Calculated properties

Formula; Space group; Functional; Cell volume per atom [Å3/atom]
Mo₃VS₈; Pmm2, #25; LDA; 16.6